formula  symmetry  theory  result
La2Zn5Si3  P4mm  r²SCAN  reflectance at a wavelength of 450 nm 55 %; reflectance at a wavelength of 550 nm 55 %; reflectance at a wavelength of 633 nm 55 %; reflectance at a wavelength of 650 nm 54 %
FeBa2SbS5  Pnma, orthorhombic  r²SCAN+rVV10  bulk modulus 34 GPa
ZrFeF6  P-1, triclinic  HSE06  largest sphere-integrated Fe moment magnitude 3.49 Bohr magnetons
InAuPtRh  Pmmm, orthorhombic  r²SCAN  bulk modulus 187 GPa